First-principles data

compound, case, method, remark, "layer-projected DOS at the Fermi energy, cation layer 1 [per eV per cation]", "layer-projected DOS at the Fermi energy, cation layer 2 [per eV per cation]", "layer-projected DOS at the Fermi energy, cation layer 3 [per eV per cation]", "layer-projected DOS at the Fermi energy, cation layer 4 [per eV per cation]", "layer-projected DOS at the Fermi energy, cation layer 5 [per eV per cation]", "layer-projected DOS at the Fermi energy, cation layer 6 [per eV per cation]"
"shorted parallel-plate capacitor made of (0001)-oriented WZ AlN and (111)-oriented, nitrogen-terminated TiN electrodes", "single-domain slab with 8 cation planes, rock-salt-structured TiN strained to match it, abrupt contacts, planes indexed in the direction of the polarization", r²SCAN+rVV10, not checked against measurements; an electrode reconstructed, 0.0031, 0.00025, 8e-06, 2.5e-06, 2.5e-06, 2.1e-05
ferroelectric Pca2_1 Hf0.5Zr0.5O2(001) film sandwiched between Mo(110) electrodes under short-circuit conditions, "8 cation planes thick, ordered alloy, bcc Mo strained to fit the film, abrupt single-domain model, polarization counted from cubic fluorite, with Al in place of all the outermost cations and 1/2 O removed for each outermost cation at its top interface, polarized toward the top interface, planes counted from the interface that the polarization points away from", r²SCAN+rVV10, not checked against measurements, 0.11, 0.0067, 0.00038, 3.9e-05, 0.00013, 0.0015
wurtzite Al0.67Sc0.33N(0001) capacitor with Ru(0001) electrodes under short-circuit boundary conditions, "6 cation planes thick, ordered alloy with zigzag chains of the rarer cation, hcp Ru strained to fit the film, abrupt single-domain model, planes counted from the interface that the polarization points away from", r²SCAN+rVV10, not checked against measurements, 0.027, 0.0027, 0.00064, 0.0013, 0.013, 0.050
short-circuited SrMoO3/KNbO3/SrMoO3 (001) capacitor with a tetragonal P4mm film and MoO2-terminated electrodes, "17 cation planes thick, ending in KO, cubic perovskite SrMoO3 strained to fit the film, abrupt single-domain model, planes counted from the interface that the polarization points away from", r²SCAN+rVV10, not checked against measurements, 0.0094, 0.12, 0.0017, 0.022, 0.00031, 0.010
a shorted capacitor of wurtzite Al0.75Sc0.25N (0001) between Mo(110) electrodes, "8 cation planes thick, ordered alloy with zigzag chains of the rarer cation, bcc Mo strained to fit the film, abrupt single-domain model, planes counted from the interface that the polarization points away from", r²SCAN+rVV10, not checked against measurements; the electrode is strained by up to 6.3%, 0.028, 0.0019, 0.00027, 4.9e-05, 0.00013, 0.00087
shorted capacitor of polar (Pca21) Hf0.5Zr0.5O2 (001) on W(110) and under Mo(110), "8 cation planes thick, ordered alloy, bcc W and bcc Mo strained to fit the film, abrupt single-domain model, polarization counted from cubic fluorite, polarized away from the top interface, planes counted from the interface that the polarization points away from", r²SCAN+rVV10, not checked against measurements, 0.093, 0.0051, 0.00026, 2e-05, 4.4e-05, 0.00056
a shorted capacitor of tetragonal (P4mm) BaTiO3 (001) between Co-ended CoAl(001) electrodes, "16 cation planes thick, ending in TiO2 below and BaO above, CsCl-type CoAl strained to fit the film, abrupt single-domain model, polarized away from the top interface, planes counted from the interface that the polarization points away from", r²SCAN+rVV10, not checked against measurements, 0.019, 0.023, 0.0010, 0.0011, 1.9e-05, 0.00012
short-circuited SrRuO3/PbTiO3/SrRuO3 (001) capacitor with a tetragonal P4mm film and RuO2-terminated electrodes, "17 cation planes thick, ending in PbO, cubic perovskite SrRuO3 strained to fit the film, abrupt single-domain model, with Ba in place of all the outermost cations at its top interface, polarized away from the top interface, planes counted from the interface that the polarization points away from", r²SCAN+rVV10, not checked against measurements, 0.022, 0.0048, 0.00072, 0.00010, 3.2e-05, 5e-06